Computed values

GeO6Si2 in C222, orthorhombic; DFT-PBEsol; formation energy: -2.42 eV atom⁻¹